{"compound": "Ge4SiS6", "space_group": "Cc, monoclinic", "method": "r2SCAN+rVV10", "4s orbital population per Ge atom (occupied states)": 1.8, "mean energy of the filled germanium 4s states measured from the valence band edge [eV]": -6.48, "4p orbital population per Ge atom (occupied states)": 1.9, "3p orbital population per Si atom (occupied states)": 2.2, "3p orbital population per S atom (occupied states)": 4.5, "mean energy of the filled sulfur 3p states measured from the valence band edge [eV]": -3.11}
{"compound": "NaCdInF6", "space_group": "P42nm, tetragonal", "method": "r2SCAN meta-GGA", "convex hull distance ΔE_hull [meV/atom]": 8, "atomisation energy per atom [eV per atom]": 3.85, "mass per unit volume [g cm⁻³]": 4.61}
{"compound": "Mg3TiO2(BO3)2", "space_group": "Pmc21, orthorhombic", "method": "r2SCAN meta-GGA", "avg. Bader charge (Mg) [e]": 1.77, "avg. Bader charge (Ti) [e]": 2.33, "avg. Bader charge (B) [e]": 2.42, "avg. Bader charge (O) [e]": -1.56}
{"compound": "Ca3Ag2AuIn3", "space_group": "P-62m, hexagonal", "method": "r2SCAN meta-GGA", "plasma frequency [eV]": 4.38, "root-mean-square Fermi velocity [×10⁵ m/s]": 5.77, "ρλ [×10⁻¹⁶ Ω m²]": 16.4, "smallest principal plasma frequency [eV]": 3.94, "plasma frequency along the direction where it is highest [eV]": 5.15, "ρ × λ (best axis) [×10⁻¹⁶ Ω m²]": 12.5}
{"compound": "Pd3AuGa4", "space_group": "R3", "method": "r2SCAN meta-GGA", "density of states at the Fermi level [per eV per atom]": 0.17}
{"compound": "Mn3O2F4", "space_group": "C2, monoclinic", "method": "r2SCAN+U", "average electron effective mass [m_e]": 1.60}
{"compound": "Sc3AuAl3Si2", "space_group": "P-62m, hexagonal", "method": "r2SCAN meta-GGA", "Sc 3d partial density of states at the Fermi level per eV per Sc atom": 0.95, "Au 5d partial density of states at the Fermi level per eV per Au atom": 0.17, "Al 3p partial density of states at the Fermi level per eV per Al atom": 0.27, "Si 3p partial density of states at the Fermi level per eV per Si atom": 0.21}
{"compound": "YNi5Si3", "space_group": "Pnma, orthorhombic", "method": "r2SCAN meta-GGA", "plasma frequency [eV]": 2.72, "root-mean-square Fermi velocity [×10⁵ m/s]": 2.89, "ρλ [×10⁻¹⁶ Ω m²]": 20.7, "smallest principal plasma frequency [eV]": 1.90, "plasma frequency along the direction where it is highest [eV]": 3.70, "ρ × λ (best axis) [×10⁻¹⁶ Ω m²]": 11.7}